Simulation summary

1. CrRbSe2(11-20) surface in R3m, No. 160, film 5.7 angstroms in thickness: DFT-r2SCAN (remark: doubtful: the cell's symmetry or starting geometry may have kept it from a lower structure) magnetization M 0.58 μ_B/atom
2. Pd2Au6Al in C2/m: DFT-r2SCAN cell volume per atom 16.5 Å3/atom
3. Ag2Cl6PbSn in R3, No. 146, neutral Ag vacancy (V_Ag) (site 1 of 2), 30-site supercell: r2SCAN+rVV10 net spin magnetic moment per cell 1 Bohr magnetons, maximum local spin moment 0.272 Bohr magnetons
4. Al2FePd(110) surface in P4/mmm, No. 123, film 8.3 angstroms in thickness: AM05 E_vac − EF 4.65 eV
5. CrTiSiN in R3m, (11-20) surface, 8.7 Å film: PET-OMat-S (machine-learned potential) surface energy γ 1.64 J/m2
6. CN in Pnnm, No. 58: PBEsol+D3(BJ) calculated largest energy gap near the Fermi level 3.773 eV, calculated HOMO-LUMO gap 3.773 eV
7. Y6SiC2I6 in C2/m: r2SCAN+D3(BJ) C–neighbour distance averaged over the 6 closest atoms 2.605 Å, Si–neighbour distance averaged over the 6 closest atoms 2.821 Å
8. Al3Cu in P-3m1, No. 164, Si incorporated on the Al sublattice (Si_Al) (site 3 of 7), doped with 2.08% silicon: HISS (remark: doubtful: differences from other cells or methods may come from unequal k-meshes, smearings or other settings) average DOS within approximately ±0.4 eV of the Fermi level 0.282 states/eV per atom
9. V4CP2N in P-3m1, O substituting for N, 1 in 4: DFT-HSE06 substitution energy -0.91 eV
10. CaCu3(11-20) surface in R-3m, No. 166, film 8.2 angstroms in thickness: DFT-r2SCAN E_vac − EF 3.82 eV
11. Hf2S7Se3Zr3 in Cm, No. 8, nanosheet, 1L nanosheet: r2SCAN+rVV10 ΔEf -1.71 eV per atom
12. GeIrMg(100) surface in P4/nmm, No. 129, film 10.2 angstroms in thickness: PET-OMat-S (machine-learned potential) surface energy γ 1.24 J/m2